First-principles data

When ordered In$_{0.5}$Al$_{0.5}$P (110) (#122) (film thickness 6.0 Å) is calculated with PBEsol, the ionization potential (IP) is 5.53 eV.
When manganese on the cobalt site in TiCoScSi$_2$ (#12) (1 in every 6 substituted) is calculated with r²SCAN, the ΔE$_{sub}$ is 0.91 eV.